Computed values

rhombohedral NaSe (disodium diselenide) in R3m by M06-2X => calculated bandgap 3.7 eV